Computed values

Within r2SCAN on r2SCAN+rVV10 geometries, a surface Mo atom (bonded to H and 10 Mo, and to Al of the adsorbate; level with the adsorbate-free surface's top heavy atom) beside intact adsorbed AlHMe2 on pristine Mo(110) (coverage 0.89 per nm²) (remark: partly dissociated, with a bond stretched by over 18%; at best metastable, as a reacted form is lower) is found to have a Bader atomic charge q(Mo) in the electronic ground state of 0.09 e and a Bader atomic charge q(Mo) in the core-hole final state, hole charge counted of -0.42 e. Within r2SCAN, Mo_i diffusion in hafnium monocarbide (HfC) (Fm-3m, no. 225) is found to have a q_Bader(Mo) at the transition state of 0.81 e, a magnetic moment of Mo at the transition state of 0 μ_B, a relaxation volume at the saddle point of 26.9 Å³, a minimum Mo-C distance at the transition state of 1.94 angstrom and a minimum Mo-Hf distance at the transition state of 2.24 angstrom.